## Be2B2O5 (space group P2_1, #4)
r2SCAN meta-GGA results
electronic dielectric permittivity ε_el (r2SCAN meta-GGA): 2.91

## WMoO4 (space group Cmmm, #65)
r2SCAN+U results
density: 8.08 g/cm^3
decomposition energy ΔE_d (compound minus competing phases): -52 meV/atom